Computed values

Ba1 Hg1 O2 [R-3m] by r2SCAN meta-GGA => density 6.45 g/cm³, energy relative to competing phases -171 meV per atom, cohesive energy E_c 3.82 eV atom⁻¹
Pt/Ru(0001) surface (T = 90 °C) by VASP (RPBE) => min. ΔE_ex with the 2nd layer 0.61 eV, desorption temp. 318 K, degree of surface coverage by CO 0.25 ML